C<sub>9</sub>H<sub>10</sub>NO<sub>12</sub>Pr (P-1)
functional: r2SCAN+rVV10
average net Bader charge per N atom: -1.33 e
average net Bader charge per H atom: 0.59 e
average net Bader charge per Pr atom: 2.38 e
average net Bader charge per C atom: 0.92 e
average net Bader charge per O atom: -1.26 e